{"compound": "TaHg4Bi2F12", "space_group": "No. 1", "system": "wavelength: 633, thickness: 10", "method": "r²SCAN+rVV10, for the best-conducting or the mean polarisation", "lowest plasmon energy (best-conducting or mean polarization) [eV]": 3.40}